Computed values

RPBE//rev-vdW-DF2 predicts that CH3CH adsorbed on Rh(111) (remark: the same calculation in rev-vdW-DF2 missed its lab check; some starts fell apart, so it may be short-lived) has an E$_f$ (vs. CH$_4$(g), H$_2$(g)) of 1.91 eV.
RPBE//rev-vdW-DF2 gives cyclic CCHCHCHCH adsorbed on the Mo(110) surface (remark: the same calculation in rev-vdW-DF2 missed its lab check) an E$_f$ (vs. CH$_4$(g), H$_2$(g)) of 5.64 eV.
HSE06 (relaxed in HSE06) predicts that F occupying the oxygen site in underdense a-InGaZnO$_4$ (ρ = 5.24 g cm⁻³) (at an O site originally bonded to Ga at 1.81 Å, Ga at 1.85 Å, Zn at 2.01 Å, Fermi level at the conduction band minimum, against ½F2 and ½O2) (remark: a learned potential made the glass; not checked against measurements; one site in one model; may include the glass's own relaxation) has a defect formation energy, q = +1 of -0.21 eV.
HSE06 gives interstitial hydrogen near the interface between GeO$_2$ and Ge(001) (0.8 Å into the amorphous GeO2 from interface 1, bonded to 1 O at charge +1, bonded to 1 O at charge -1, Fermi level at the VBM of Ge, against H2 molecules) (remark: one site in one model; the H stays a proton, with its electrons on the stack's own atoms; not checked against measurements) a formation energy (q = 0) of 0.84 eV.
r2SCAN+rVV10//rev-vdW-DF2 predicts that Ru(Me-amd)(CO) adsorbed on Al-terminated RuAl(100) (Me-amd: N,N'-dimethylacetamidinate) (remark: the same calculation in rev-vdW-DF2 missed its lab check) has a formation energy relative to Ru(s), CH$_4$(g), NH$_3$(g), H$_2$O(g) and H$_2$(g) of 4.95 eV.
optB88-vdW//rev-vdW-DF2 gives Al(CH$_3$)Br adsorbed on the Al-terminated Al$_3$Ti(110) surface (remark: the same calculation in rev-vdW-DF2 missed its lab check) an E$_{form}$ using solid Al and HBr, CH$_4$ and H$_2$ gases as references of -1.86 eV.
HSE06 (relaxed in HSE06) gives substitutional Cl at the O site in a-InGaZnO with In:Ga:Zn = 5:1:3 (at an O site originally bonded to Ga at 1.79 Å, Zn at 1.88 Å, In at 2.10 Å, Fermi level at the conduction band minimum, against ½Cl2 and ½O2) (remark: a learned potential made the glass; not checked against measurements; one site in one model) a defect formation energy, q = +1 of 1.99 eV.
optB88-vdW//rev-vdW-DF2 predicts that SiFN(CH$_3$)$_2$/t-MoSi$_2$(112) (Si-terminated) (remark: the same calculation in rev-vdW-DF2 missed its lab check; the surface itself rearranges) has an E$_{form}$ relative to CH$_4$, NH$_3$, SiH$_4$, HF and H$_2$ gases of -0.88 eV.
rev-vdW-DF2 gives CH3C(CH)N adsorbed on Cu(111) (remark: this method missed its lab check) a formation energy relative to CH$_4$(g), NH$_3$(g) and H$_2$(g) of 4.48 eV.
optB88-vdW//rev-vdW-DF2 gives SiHBr adsorbed on the Si-terminated NbSi$_2$(10$\bar{1}$2) surface (remark: the same calculation in rev-vdW-DF2 missed its lab check) a formation energy relative to SiH$_4$(g), HBr(g) and H$_2$(g) of -1.59 eV.
r2SCAN+rVV10//rev-vdW-DF2 gives acac adsorbed on Al/Ni-terminated NiAl(110) precovered with 12.8 Al per nm² (0.94 nm² cell, acac: acetylacetonate) (remark: the same calculation in rev-vdW-DF2 missed its lab check on clean surfaces; the surface itself rearranges) a formation energy relative to CH$_4$(g), H$_2$O(g) and H$_2$(g) of 3.82 eV and a coverage-induced change in adsorption energy from the clean surface (positive if weaker) of -0.80 eV.
HSE06 gives N on O's site in amorphous In-Ga oxide (In:Ga = 2:1) (at an O site originally bonded to Ga at 1.85 Å, Ga at 1.87 Å, In at 2.30 Å, Fermi level at the conduction band minimum, against ½N2 and ½O2) (remark: a learned potential made the glass; not checked against measurements, and a related check on crystals missed; a single hole may be bound too weakly; one site in one model; may include the glass's own relaxation) a defect formation energy, q = 0 of 4.46 eV.
r²SCAN predicts that fluorine incorporated in place of oxygen in an amorphous In-Zn-O network (In-to-Zn ratio of 1 to 1) (at an O site originally bonded to In at 2.08 Å, In at 2.12 Å, In at 2.15 Å, Fermi level at the conduction band minimum, against ½F2 and ½O2) (remark: a learned potential made the glass; not checked against measurements; one site in one model; may include the glass's own relaxation; in a larger cell the conduction band may take its electrons) has a defect formation energy, q = -1 of -0.11 eV.
RPBE//rev-vdW-DF2 gives Al(CH3CH(CH2)CH3)(acac) adsorbed on Al-terminated θ-CuAl2(001) (acac: acetylacetonate) (remark: the same calculation in rev-vdW-DF2 missed its lab check) an E$_{form}$ using solid Al and CH$_4$, H$_2$O and H$_2$ gases as references of 7.37 eV.
rev-vdW-DF2 gives CHCCHCC adsorbed on Al/Rh-terminated RhAl(110) (remark: this method missed its lab check) an E$_f$ (vs. CH$_4$(g), H$_2$(g)) of 7.48 eV.
r2SCAN+rVV10//rev-vdW-DF2 gives [CH3][N]1[Si]2[N]([CH3])[C]12[CH3] adsorbed on Ir(111) (remark: the same calculation in rev-vdW-DF2 missed its lab check) a formation energy ΔE$_f$ with respect to gaseous CH$_4$, NH$_3$, SiH$_4$ and H$_2$ of 1.34 eV.